crystal & symmetry & system & method & remark & result \\
\hline
RbAuF₆ & #148 & - & r2SCAN meta-GGA & - & heat capacity per unit mass at constant volume and 298 K 0.419 J/(g K) \\
InNb₃O₉ & #4 & - & r2SCAN meta-GGA & - & powder SHG coefficient 3.02 pm/V; max. d_SHG (all polarizations parallel) 5.13 pm/V; Miller coefficient 0.035 pm/V \\
Sr₂CaV₂O₈ & #166 & mobile electrons & HSE06 + SOC & - & Seebeck coefficient (1e+18 cm⁻³ doping, 600 K) -752 uV/K; Seebeck coefficient (1e+19 cm⁻³ doping, 600 K) -554 uV/K; Seebeck coefficient (1e+20 cm⁻³ doping, 600 K) -356 uV/K; Seebeck coefficient (1e+21 cm⁻³ doping, 600 K) -163 uV/K \\
GeP3 & R-3m & - & r2SCAN+rVV10 & - & rms displacement of Ge along c at 298 K 0.097 angstrom; r.m.s. amplitude of thermal vibration of Ge transverse to the c-axis at T = 298 K 0.085 angstrom; rms displacement of P along c at 298 K 0.093 angstrom; r.m.s. amplitude of thermal vibration of P transverse to the c-axis at T = 298 K 0.080 angstrom \\
ordered Mg₀.₅Cd₀.₅Te & #156 & positive charge carriers (holes) & HSE06 + SOC & - & Seebeck coefficient (1e+18 cm⁻³ doping, 600 K) 631 uV/K; Seebeck coefficient (1e+19 cm⁻³ doping, 600 K) 433 uV/K; Seebeck coefficient (1e+20 cm⁻³ doping, 600 K) 238 uV/K; Seebeck coefficient (1e+21 cm⁻³ doping, 600 K) 76 uV/K \\
half-Heusler ScNiBi & F-43m & holes & r2SCAN + SOC & The undoped crystal's own electrons and holes change the coefficient by 10 μV/K or more up to 10¹⁸ per cm³ at 300 K, up to 10²⁰ at 600 K and up to 10²⁰ at 900 K, and the second set's often at heavier doping and lower temperature too. Those values, of which some even have their sign reversed, hang on the gap, and on giving electrons and holes the same relaxation time. HSE06 gives these bands a gap of 0.18 eV & maximum PF/τ at 300 K 7.5 ×10¹⁰ W/(m K² s); maximum PF/τ at 600 K 21 ×10¹⁰ W/(m K² s); maximum PF/τ at 900 K 36 ×10¹⁰ W/(m K² s) \\
CdSiP₂ chalcopyrite & - & positive charge carriers (holes) & r2SCAN + SOC & - & maximum PF/τ at 300 K 29 ×10¹⁰ W/(m K² s); maximum PF/τ at 600 K 58 ×10¹⁰ W/(m K² s); maximum PF/τ at 900 K 71 ×10¹⁰ W/(m K² s) \\
Ca₂MgF₆ & #136 & temp. 600 K & r2SCAN meta-GGA & - & median mean free path of heat-carrying phonons 3.0 nm; median phonon group velocity (heat-carrying modes) 3.0 km s⁻¹; median lifetime of the phonons responsible for heat conduction 0.85 ps \\
MgIn₂Se₄ & #166 & - & HSE06 + SOC & - & a-axis electrical conductivity per relaxation time σ/τ of the undoped material at 900 K 0.0055 ×10¹⁸ per Ω m s; c-axis electrical conductivity per relaxation time σ/τ of the undoped material at 900 K 0.0041 ×10¹⁸ per Ω m s \\
SrCaNiWO₆ & #7 & - & r2SCAN+U & without LO-TO splitting & highest phonon wavenumber at q = 0 (without LO–TO splitting) 836 cm⁻¹ \\
Hf₂ZrNi₄Bi₂Sb₂ & #121 & - & r2SCAN meta-GGA & - & highest phonon frequency ω_max 247 cm⁻¹; highest longitudinal-optic mode frequency at the Brillouin zone centre 247 cm⁻¹; mean phonon frequency 158 cm⁻¹; Debye temperature from the mean lattice vibrational frequency 302 K; widest phononic band gap 0 cm⁻¹; vibrational zero-point energy 29.3 meV atom⁻¹ \\
Ca₂La₃Sb₃O₁₄ & #166 & - & r2SCAN meta-GGA & - & distance to the convex hull 0.0 meV atom⁻¹; cohesive energy of the solid 5.66 eV per atom; density 5.90 g/cc; formation energy with SOC -2.779 eV per atom \\